Within PET-MAD-S 1.6 (machine-learned potential), Sc5SiSe3S (Cm, #8) is found to have a G_H of 54.52 GPa, a modulus of elasticity (Hill average) of 133.8 GPa, a highest zone-center phonon frequency of the computed cell of 387.8 1/cm, an excess enthalpy over a mechanical mixture of I4/m Sc5SiSe4 and I4/m Sc5SiS4 of 7.468 meV per atom, a ν_H of 0.227 and a longitudinal sound speed in the polycrystalline material of 5.967 km s⁻¹.
Within r²SCAN, Nb substituting for Al in Pt3Al (I4/mcm) (25% Nb) (remark: doubtful: the cell's symmetry or starting geometry may have kept it from a lower structure) is found to have a DOS near E_F (about ±0.4 eV) of 0.468 states/eV per atom.
A (010)-oriented surface of calcium magnesium sulfide Ca2MgS3 (Immm, #71) (13.8 Å thick layer) was studied in PBEsol, where its surface energy γ equals 0.4 J/m2.
Within PBEsol, F substituting for O (site 1 of 3) in RuO2 (C2/m) (1 in 24) is found to have a DOS near E_F (about ±0.4 eV) of 0.645 states/eV per atom.
Within LDA, a V_Pd^0 center (4-fold site) in Ba2Pd3AgIn4 intermetallic (C222, #21) (30-atom simulation cell, with respect to the elemental phases) (remark: doubtful: it includes the strain energy of another functional's geometry) is found to have an E_f of 1.2 eV.
A nanosheet of InSb5Te9 (Cm, #8) (number of layers: 1) was studied in rVV10 (remark: doubtful), where its CBM depth below vacuum equals 4.8 eV.
A Hf_V center in magnesium vanadium oxide MgV2O4 (I41/amd, #141) (site fraction 1/8) was studied in r²SCAN (remark: doubtful: the reference from which the result counts may be unsound), where its substitution energy equals -2.6 eV.
Within HSEsol+SOC, a (100)-oriented surface of AuAsO4 (I-4, #82) (15.1 Å thick layer) is found to have a calculated E_g of 3.4 eV.